First-principles data

At the r2SCAN meta-GGA level, Sr3LaScN4 [P-1] shows a formation energy of -1.2 eV per atom.
According to r2SCAN+rVV10, AlCdCuTe3 [P2221, orthorhombic] (no spin) has a formation energy of -0.4 eV per atom.
According to r2SCAN meta-GGA, WBaF8 [P-62m, hexagonal] has a formation energy of -3.1 eV per atom.
According to r2SCAN+U, Fe2MnF8 [Fmmm, orthorhombic] has a formation energy of -2.7 eV per atom.
At the r2SCAN meta-GGA level, Zn2Mg2SiN4 [Pbca, orthorhombic] shows a formation energy of -0.8 eV per atom.
According to r2SCAN+rVV10, InSb has a formation energy of -0.2 eV per atom. Experiment gives it a formation enthalpy of -30.5 kJ/mol, or -0.158 eV/atom (zincblende, 300 K).
According to r2SCAN+rVV10, Ir2CoS5 [I-4, tetragonal] has a formation energy of -0.4 eV per atom.
At the r2SCAN meta-GGA level, InNiGe [Cmce, orthorhombic] shows a formation energy of -0.1 eV per atom.